First-principles data

## MnCdSe$_{2}$ (space group P-6m2), 4 + 4 superlattice
DFT-r2SCAN results
remark: not the ground state
formation energy from the elements: -0.71 eV per atom

## VCrSnC (space group P-3m1)
DFT-r2SCAN results
electronic density of states near the Fermi level (within about 0.4 eV): 0.583 states/eV per atom
spin polarization P close to the Fermi level: 12.78 %
largest atomic spin magnetic moment: 2.793 Bohr magnetons